DFT results

monoclinic hafnia in P21/c, Ir in an interstitial position, spin magnetic moments of 2 and 1 μB in charge states +5 and +4, respectively
functional: HISS
remark: an unsure charge correction
mass-weighted structural difference ΔQ = (Σ m_i ΔR_i²)^½ between charge states +5 and +4: 2.36 amu^½ Å
ΔR_max between charge states +5 and +4: 0.13 Å